DFT results

crystal	space group	system	functional	remark	result
Mg2Y6C	C2/m	-	HSE06	doubtful: it includes the strain energy of another functional's geometry	formation energy -0.22 eV/atom
tetragonal K<sub>2</sub>PtH<sub>4</sub> (100) surface	P4<sub>2</sub>/mnm	13.9 Å thin film	r²SCAN	-	surface energy γ 0.25 J/m^2
orthorhombic NiPd<sub>3</sub>Au<sub>2</sub>Zn<sub>2</sub>	Fmmm	-	SevenNet-l3i5 (machine-learned potential)	-	volume 15.2 Å³/atom
Mo4C3	R3m	(11-20) surface, 4.5 Å film	r²SCAN	-	electronic density of states near the Fermi level (within about 0.2 eV) 0.490 states/eV per atom
tetragonal ordered Mg<sub>0.5</sub>Zn<sub>0.5</sub>Hf<sub>0.5</sub>Zr<sub>0.5</sub> (110) surface	P4mm	8.7 Å thin film	r²SCAN	-	electronic density of states near the Fermi level (within about 0.2 eV) 0.825 states/eV per atom
monoclinic Sr<sub>2</sub>ZnGa<sub>2</sub> (010) surface	C2/m	4.7 Å thin film	PBEsol	-	WF 2.62 eV
CrIr<sub>4</sub>	-	thin film exposing the (110) face, approx. thickness: 8 Å, orientation: {210} (parent cubic basis), substitution: Co for outermost Ir	PBEsol+SOC	-	theoretical bandgap energy 0.00 eV
orthorhombic Sr<sub>5</sub>Pd<sub>2</sub>Ag	Fmmm	neutral strontium vacancy defect (3-fold site), supercell size: 32 atoms, reference: pure elements	PBEsol	doubtful: it relaxed to a cell whose proportions differ from the given one's by over 8%	formation energy E<sub>f</sub> 1.43 eV